Task: estimate the PBEsol result for KAlSe2O8 (space group C2/m, monoclinic) (remark: doubtful).
Answer: directionally averaged hole effective mass (harmonic mean) 2.355 m0

Q: What does r2SCAN+D4 give for ordered Cd0.5Hg0.5S0.75Te0.25 (space group Pc, monoclinic)?
A: The directionally averaged hole effective mass (harmonic mean) is 0.219 m0 and the mixing energy relative to Hg4S3Te and Cd4S3Te in the Pmn21 structure is 3.494 meV per atom.

Q: What does LDA give for GaGeIO6 (space group P312, trigonal)?
A: The directionally averaged hole effective mass (harmonic mean) is 0.528 m0.

Q: What does r2SCAN give for ordered Co2AsPSe0.5S1.5 (space group P1, triclinic) (remark: doubtful)?
A: The directionally averaged hole effective mass (harmonic mean) is 0.470 m0.

Task: estimate the HLE16 result for Be3Cd2Zn2Te7 (space group R3m, rhombohedral).
Answer: directionally averaged hole effective mass (harmonic mean) 0.552 m0

Task: estimate the BEEF-vdW result for WMo2STe3Se2 (space group Cm).
Answer: directionally averaged hole effective mass (harmonic mean) 1.535 m0 and mixing energy relative to WMo2SSe5 and WMo2STe5 in the Cm structure 5.046 meV per atom

Q: What does TASK give for SrAl2C2 (space group P-3m1, trigonal)?
A: The directionally averaged hole effective mass (harmonic mean) is 0.475 m0.

Task: estimate the HISS result for In4Ga2AlAsSb6 (space group Cm, monoclinic).
Answer: directionally averaged hole effective mass (harmonic mean) 0.119 m0 and mixing energy relative to Ga6AlAsSb6 and In6AlAsSb6 in the Imm2 structure 7.068 meV per atom

Task: estimate the rev-vdW-DF2 result for RbAlPH (space group P6_3mc, hexagonal).
Answer: directionally averaged hole effective mass (harmonic mean) 1.594 m0

Q: What does PBEsol give for ordered Mg0.75Zn0.25Se (space group Amm2, orthorhombic)?
A: The directionally averaged hole effective mass (harmonic mean) is 0.790 m0, the maximum zone-centre vibrational frequency of the computational cell is 309.1 cm^-1 and the mixing energy relative to MgSe and ZnSe in the P42/mnm structure is 11.21 meV per atom.

Q: What does TASK give for CdZn5SSe5 (space group Cm, monoclinic)?
A: The directionally averaged hole effective mass (harmonic mean) is 0.498 m0.

Task: estimate the r2SCAN result for ordered MgS0.5Se0.25Te0.25 (space group Amm2, orthorhombic).
Answer: directionally averaged hole effective mass (harmonic mean) 0.548 m0

Q: What does HLE16 give for Al3AsSb2 (space group I-4m2, tetragonal)?
A: The directionally averaged hole effective mass (harmonic mean) is 0.221 m0.

Q: What does PBEsol give for Cd4ZnS4Te (space group I-4m2)?
A: The directionally averaged hole effective mass (harmonic mean) is 0.520 m0, the arithmetic mean of the Voigt and Reuss shear moduli is 17.93 GPa, the VRH Young's modulus is 48.86 GPa, the elastic stiffness constant C11 is 91.02 GPa and the elastic stiffness constant C12 is 35.27 GPa.

Q: What does PBEsol give for PbSb2O6-type CaSb2O6 (space group P-31m)?
A: The directionally averaged hole effective mass (harmonic mean) is 3.247 m0.

Q: What does PBEsol give for NaLi3TiS4 (space group P-43m, cubic)?
A: The directionally averaged hole effective mass (harmonic mean) is 1.774 m0, the arithmetic mean of the Voigt and Reuss shear moduli is 8.27 GPa, the VRH Young's modulus is 22.27 GPa, the elastic stiffness constant C11 is 48.08 GPa and the elastic stiffness constant C12 is 12.35 GPa.